Computed values

orthorhombic Li$_7$Pt$_2$Ag$_9$Sn$_6$ intermetallic [Pmm2, #25]
functional: r²SCAN
shear modulus: 21 GPa
Young's modulus: 58 GPa

NbSb3O8 [P-1]
functional: r²SCAN
net moment: 0.00 μB per atom